Calculated properties

The reaction O-H* + O-Cu(acac)* → (O)2Cu* + Hacac (later ligand exchange; following O-H* + Cu(acac)2 → O-Cu(acac)* + Hacac; the grafted Cu is bonded to one O and one OH of the surface) on non-crystalline SiO2 with 4.1 surface OH per nm² (surface supercell of 1.45 nm²) was studied in ωB97M-V//r2SCAN+rVV10 (remark: not checked against measurements; may be largely strain; one patch of a glass that a learned potential made), where its reaction energy (to the separated products) equals 1.88 eV, its reaction energy (to the adsorbed products, before desorption) equals 0.84 eV and its desorption energy of the gaseous product equals 1.04 eV.
A Zn atom (bonded to 4 O; 2.32 Å from the defect) at an O vacancy (charge +2; the missing O was bonded to 1 In, 1 Ga and 1 Zn; nearest metals Zn at 2.3 Å, In at 2.4 Å, Ga at 2.6 Å, In at 3.0 Å and In at 3.2 Å) in amorphous In-Ga-Zn oxide (In:Ga:Zn = 2:3:1) was studied in LAK on r2SCAN geometries (remark: such values missed their lab check; a learned potential made the glass; includes a lasting rearrangement of the glass; the sign means little, as η is near 1), where its quadrupole coupling C_Q of ⁶⁷Zn equals -15.1 MHz.